First-principles data

Co$_2$Si$_3$ (P6$_3$/mmc, #194) by r²SCAN → root-mean-square Fermi velocity 5.94 10⁵ m/s, plasma frequency along a 5.84 eV, plasma frequency along b 5.84 eV, plasma frequency along c 3.60 eV
Rb2CdSiSe4 (I-42m) by HSE → computed band gap 3.43 eV
K$_2$GeP$_2$ (Ibam, #72) by derived from AMSET without the carriers' screening of phonons (r²SCAN's bands fitted to HSE06's, with spin-orbit coupling), and from the phonons' Boltzmann equation (r²SCAN+rVV10) → peak figure of merit with holes at 900 K for the lattice scaled from 300 K 0.385
wurtzite-derived ZnSiN$_2$ by r²SCAN+rVV10 → density 4.94 g/cm³, energy above competing phases -212 meV/atom, cohesive energy 5.05 eV/atom
SrLiAs (210) (Pnma, #62) by r²SCAN → surface energy 0.71 J/m²
Pr2NiMnO6 (P21/c) by r²SCAN+U → shear modulus 84 GPa, Young's modulus 217 GPa
Pd$_2$MgSi (Fm$\bar{3}$m, #225) by r²SCAN, from the optical spectrum → plasma energy of the free electrons 7.49 eV
Be$_4$IrV (F$\bar{4}$3m, #216) by GGA-PBEsol → net magnetic moment 0.00 μB per atom
TiGeO4 (Cmmm) by harmonic phonons in HSE06 (as a correction to r²SCAN's) → root-mean-square displacement of Ti along one axis at 298 K by HSE06 0.064 Å, mean frequency of Ti's vibrations by HSE06 308 cm⁻¹
CuAlTe2 (I-42d) by full matrix elements in PBEsol, on HSE06's bands → hole mobility from full matrix elements 330 cm²/(V s)
MgPd2Sb (Fm-3m) by GGA-PBEsol → formation energy -0.61 eV per atom
PaZr (Pmmn) by r²SCAN → volume 23.9 Å³ per atom
Rb$_4$P$_2$Se$_9$ (C2/c, #15) by phonons at Γ and the response to a field (r²SCAN+rVV10) → static permittivity, as AMSET was given it 7.5, polar phonon's effective energy 11 meV
ordered InAs$_{0.25}$P$_{0.75}$ (Amm2, #38) by G0W0 with spin-orbit coupling → computed band gap 1.07 eV
Ni$_3$Na$_2$O$_6$ (C2/m, #12), temperature: 300, mass of: Na, mass: 7.0 by Boltzmann equation in r²SCAN+U, with Na's mass set to 7 (remark: without scattering by spins) → lattice thermal conductivity along b at 300 K by the Boltzmann equation in r2SCAN+U, with one element's mass changed 24.76 W/(m K), lattice thermal conductivity along c at 300 K by the Boltzmann equation in r2SCAN+U, with one element's mass changed 6.53 W/(m K)
perovskite TiMnO$_3$ by r²SCAN+U → computed band gap 2.02 eV
ScInSe2 (R-3m) by Boltzmann equation in r²SCAN+rVV10 → mean width of the phonons, as a share of their frequency, at 300 K by the Boltzmann equation in r2SCAN 17.09 %
ZnCd$_2$Te$_2$Se (Cm, #8) by r²SCAN → volume 30.7 Å³ per atom
ordered YSe$_{0.8}$S$_{0.2}$ (I4/mmm, #139) by r²SCAN, for the best-conducting or the mean polarisation → energy of the lowest plasmon for the best-conducting or the mean polarisation 2.79 eV
InTa$_8$C$_4$ (C2/m, #12) by r²SCAN → shear modulus 111 GPa, Young's modulus 287 GPa
Al$_5$As$_3$Se$_2$S (Pmm2, #25), carriers: both by a model fitted to full electron-phonon transport (PBEsol, on bands fitted to HSE06's) → best power factor with electrons, as a mean over directions, by a model fitted to full matrix elements 12 μW/(cm K²)
Ti$_3$ZrN$_4$ (Pm$\bar{3}$m, #221) by r²SCAN with the coupling to phonons → Sommerfeld coefficient γ in r2SCAN, with any correction for spin-orbit coupling 15.16 mJ/(mol K²)
Ga$_3$Y$_{10}$Te$_3$ (P$\bar{6}$2m, #189) by r²SCAN+rVV10 → shear modulus 42 GPa, Young's modulus 104 GPa
NbNiLiO$_4$ (P4$_3$22, #95) by r²SCAN+U (remark: the magnetic order is undecided) → net magnetic moment 0.29 μB per atom